r2SCAN+rVV10 run on Cs2(SH)(SeH) in P4/m finished: average volume per atom = 26.4 Å^3/atom
r²SCAN run on BaThRh2 in P-6m2 finished: average volume per atom = 26.6 Å^3/atom
r²SCAN run on Ti2Mo2SnC3 in P63/mmc finished: average volume per atom = 12.3 Å^3/atom
r²SCAN run on Fe6Sn2N in I4/mmm finished: average volume per atom = 12.8 Å^3/atom